Calculated properties

[SevenNet-l3i5 (machine-learned potential)] AlGa4BP4Sb2 (space group Cm): Hill shear modulus = 31.84 GPa, Hill Young's modulus EH = 81.28 GPa, ν (Hill average) = 0.277, empirically estimated Vickers hardness = 4.808 GPa, aggregate compressional wave velocity VP = 4.825 km s⁻¹, shear sound speed (polycrystalline) = 2.682 km s⁻¹